[DFT-r2SCAN] rutile (TiO₂), (110) facet, 9.8 Å thick film: E_vac − E_CBM = 5.97 eV; vs lab value: TiO2 (rutile, P42/mnm): electron affinity 4 eV (single crystal, vacuum-reduced n-type, derived using Au work function 4.9 eV, Au Schottky barrier height)
[rMS-RPBEl] Th₂S₂SeH₂, substitutional Te impurity at the Se site (Te_{Se}) in a sheet, on 1 of 4 sublattice sites: E_vac − E_CBM = 4.13 eV
[DFT (LDA)] Sc2Te3 (space group R-3c), (10-11) surface, 8.9 Å film: E_vac − E_CBM = 4.62 eV
[TASK] chalcopyrite CdSiSb₂, (110) facet, 9.0 Å thick film: E_vac − E_CBM = 4.21 eV
[DFT-HSE06] delafossite ScCuO2 (space group R-3m), (11-20) surface, 8.0 Å film: E_vac − E_CBM = 1.43 eV
[DFT-HSE06] Sr₂SbBr (space group I4₁/amd), (001) facet, 10.0 Å thick film: E_vac − E_CBM = 2.39 eV
[DFT-PBEsol] Cd₅S₃SeTe (space group Imm2), (010) facet, 6.4 Å thick film: E_vac − E_CBM = 4.15 eV
[HSE12s] Ag₄SiO₄ (space group P4₂/n), (001) facet, 9.3 Å thick film: E_vac − E_CBM = 5.46 eV